Calculated properties

neutral Si atom interacting with a neutral Sn atom in vacuum, classical trajectories on the repulsive branch of the lowest potential curve found, at the stated c.m. energy
functional: scalar-relativistic CCSD(T)
remark: not checked against measurements; the basis may hold a barely bound electron too tightly
momentum-transfer cross section at 3000 eV: 0.584 Å²

neutral Ar atom interacting with a neutral Sn atom in vacuum, classical trajectories on the repulsive branch of the lowest potential curve found, at the stated c.m. energy
functional: scalar-relativistic LDA
remark: not checked against measurements
momentum-transfer cross section at 100 eV: 4.52 Å²
momentum-transfer cross section at 300 eV: 2.65 Å²
momentum-transfer cross section at 1000 eV: 1.37 Å²
momentum-transfer cross section at 3000 eV: 0.671 Å²